Computed values

Within ωB97X-D3(BJ), gaseous GeH(NH2)⁺ (doublet, cation of: amidohydridogermanium) is found to have a germanium–hydrogen distance (centre to ligand) of 1.552 Å, a R_Ge–N of 1.740 Å and a hydrogen–germanium–nitrogen angle of 117 degrees. Within ωB97X-D3(BJ), the GeH₄ + HCOOH → GeH₃OCHO + H₂ protolysis transition state in the gas phase (singlet PES) is found to have a length of the Ge-H bond being cleaved of 1.84 Å, an order of the breaking germanium-hydrogen bond from Mayer analysis of 0.40, a length of the H-O bond being cleaved of 1.34 Å, an order of the breaking hydrogen-oxygen bond from Mayer analysis of 0.31, a Ge···O separation in the nascent bond of 2.06 Å and a MBO of the forming Ge–O bond of 0.52. the gas-phase silylation reaction GeH₄ + SiH₄ → GeH₃SiH₃ + H₂ was studied in ωB97X-D3(BJ), where its bond length r(Ge–H) (reactant 1, reacting bond) equals 1.53 Å, its MBO of the reacting Ge–H bond in reactant 1 equals 0.96, its Ge partial charge in the first reactant (Hirshfeld scheme) equals 0.24 e, its r(H-Si) for the reacting bond of reactant 2 equals 1.48 Å and its Mayer bond index for the H-Si bond that reacts in the second reactant equals 0.96. Within ωB97X-D3(BJ), gaseous GeH(NMe2)2 (name: bis(dimethylamido)hydridogermanium) is found to have a germanium–hydrogen distance (centre to ligand) of 1.564 Å, a shortest central atom–ligand distance d(Ge–N) of 1.844 Å, a maximum Ge–N distance (central atom to ligand) of 1.854 Å, a smallest angle subtended at germanium by its hydrogen and nitrogen neighbours of 105 degrees, a largest H–Ge–N bond angle of 106 degrees and a θ_N-Ge-N of 107 degrees. Within ωB97X-D3(BJ), gaseous GeH3(NEtMe)⁺ (doublet, cation of: (ethylmethylamino)germane) is found to have a germanium–hydrogen distance (centre to ligand) of 1.524 Å, a R_Ge–N of 1.946 Å, a smallest H–Ge–H bond angle of 115 degrees, a θ_max(H–Ge–H) of 116 degrees, a smallest angle subtended at germanium by its hydrogen and nitrogen neighbours of 102 degrees and a largest H–Ge–N bond angle of 103 degrees. the second transition state in the aqueous cleavage of the Ge-H bond of GeH(GeH3)F-H (a cluster model of germanium) by F⁻ (3 further explicit waters, etchant at 1 mol/L, associative path; at this point: Ge-H breaks and H transfer) was studied in B3LYP-D4/C-PCM, where its distance between the central Ge and the leaving H equals 2.123 Å and its imaginary frequency magnitude equals 478 cm^-1.